double perovskite Ca$_2$InNbO$_6$; r2SCAN + spin-orbit coupling; valence spin splitting: 0.00 meV; valence spin splitting coefficient α: 0.00 eV Å; conduction spin splitting: 0.00 meV; conduction spin splitting coefficient α: 0.00 eV Å
La2PdPtGe4 (Amm2); DFT (r2SCAN); calculated band gap: 0.00 eV
ZrNb$_2$Mn$_9$ (R$\bar{3}$m); DFT (r2SCAN); quadrupole coupling size (Nb): 16.1 MHz; highest NQR line (Nb): 2.65 MHz
YSc$_3$Ga$_2$ (Pmc2$_1$); DFT (r2SCAN); Curie temperature: 311 K; mean field temperature: 376 K; Curie Weiss temperature: 372 K; magnon bandwidth: 237 meV
MnTi$_4$S$_8$ (C2/m); DFT (r2SCAN); resistivity times mean free path along worst axis: 100 ×10⁻¹⁶ Ω m²; spin polarisation of current: -50 %
ScW (P4/nmm); DFT (r2SCAN); mean Bader charge (Sc): 1.21 e; mean Bader charge (W): -1.21 e
Sc$_4$VRu$_5$ (P4/mmm), 99Ru Mössbauer spectrum; DFT (r2SCAN); mean isomer shift against Ru metal: -0.07 mm/s
Tb$_5$Br$_8$ (C2/m); r2SCAN+rVV10; shear modulus: 14.8 GPa; Young's modulus: 37.3 GPa; Poisson ratio: 0.26; density: 6.04 g/cm³; hydrostatic bulk modulus: 25.2 GPa; universal anisotropy index: 0.42